ScGaN2 [P-4m2, No. 115] was studied in DFT-PBEsol, where its formation energy equals -1.08 eV per atom. Ru2GeTi [P4/mmm] was studied in DFT (LDA), where its mean Fermi velocity equals 3.415 10⁵ m/s.